First-principles data

* silicon carbide (SiC) (R3̄m, rhombohedral): PET-MAD-S 1.6 (machine-learned potential) (remark: doubtful: it includes the strain energy of another functional's geometry) E_form 0.52 eV per atom [experiment: SiC (3C, F-43m): formation enthalpy = -62.7 kJ/mol (298 K)]
* Zr-Ni-Sn compound ZrNi₄Sn (F4̄3m, cubic): rev-vdW-DF2 (remark: doubtful: it includes the strain energy of another functional's geometry) E_form -0.40 eV per atom
* Sc₂InAlN₄ (scandium indium aluminum nitride) (P2/m, monoclinic): r2SCAN (remark: doubtful: it includes the strain energy of another functional's geometry) E_form -1.34 eV per atom
* Na₃CuI₄ (sodium copper iodide) (R3̄m, rhombohedral): PBE+D3(BJ) E_form -1.23 eV per atom
* TiMoAl (P3m1): PET-OMat-S (machine-learned potential) E_form 0.01 eV per atom
* Ge₂V₂Te₅ (P3̄m1, trigonal): LDA (remark: doubtful: it includes the strain energy of another functional's geometry) E_form -0.03 eV per atom
* Pt-In compound PtIn₂ (Fm3̄m, cubic): PET-OMat-S (machine-learned potential) E_form -0.49 eV per atom
* double perovskite LiBa₂ReO₆: MACE-MPA-0 (machine-learned potential) E_form -2.47 eV per atom
* Heusler VCo₂Si: SevenNet-l3i5 (machine-learned potential) E_form -0.46 eV per atom
* NiAgSnSb (nickel silver tin antimonide) (Pmn2₁, orthorhombic): r2SCAN (remark: doubtful: it includes the strain energy of another functional's geometry) E_form 0.09 eV per atom
* Ba2CaHf3O9 (P4/mmm): LDA (remark: doubtful: it includes the strain energy of another functional's geometry) E_form -3.79 eV per atom
* BiAsS₂ (P3m1, trigonal): PBE+D3(BJ) E_form -0.23 eV per atom
* YTaBr₇F (P1, triclinic): PBE+D3(BJ) E_form -1.73 eV per atom
* V2TaCrC4 (C2/m): PBEsol E_form -0.37 eV per atom
* PtNi₃GeSi₃ (Pm, monoclinic): r2SCAN (remark: doubtful: it includes the strain energy of another functional's geometry) E_form -0.47 eV per atom
* FeCoSb2O8 (Imm2): PBE+U E_form -1.73 eV per atom
* Zr2NbCN2 (Cm), Cm order with 44% unlike pairs: MACE-MPA-0 (machine-learned potential) E_form -0.94 eV per atom
* PbGeSSe (Pmm2): PET-OMat-S (machine-learned potential) E_form -0.34 eV per atom
* InGaS₂ (indium gallium sulfide) (P6̄m2, hexagonal): PBE+D3(BJ) E_form -0.63 eV per atom
* HfZrTi2N4 (Cmmm): r2SCAN E_form -1.94 eV per atom
* Ga₂AlB₃Sb₆ (P3m1, trigonal): PBE+D3(BJ) E_form 0.30 eV per atom
* AlB₃N₄ (Imm2, orthorhombic): PET-OMAD-S (machine-learned potential) (remark: doubtful: it includes the strain energy of another functional's geometry) E_form -0.94 eV per atom
* B₂NP (P4̄m2, tetragonal): PBE E_form -0.29 eV per atom
* K₆NbPSe₈ (R3, rhombohedral): r2SCAN E_form -1.17 eV per atom
* HfZrSiPd (Pm, monoclinic): r2SCAN+rVV10 (remark: doubtful: it includes the strain energy of another functional's geometry) E_form -0.70 eV per atom
* SrSnHfTiO6 (F-43m): PBEsol E_form -2.90 eV per atom
* BaSrHfZrO₆ (F4̄3m, cubic): PBEsol E_form -3.44 eV per atom
* CeNi₄Si (cerium nickel silicide) (Cmmm, orthorhombic): MACE-MPA-0 (machine-learned potential) E_form -0.59 eV per atom
* FeRuP (iron ruthenium phosphide) (Amm2, orthorhombic): PBE E_form -0.40 eV per atom
* InGa4AlN6 (Cm): SevenNet-l3i5 (machine-learned potential) E_form -0.55 eV per atom
* KNaTa₂O₆ (potassium sodium tantalum oxide) (P4/mmm, tetragonal): RPBE E_form -2.59 eV per atom
* HfTi2MoN4 (P3m1): SCAN (remark: doubtful: it includes the strain energy of another functional's geometry) E_form -1.45 eV per atom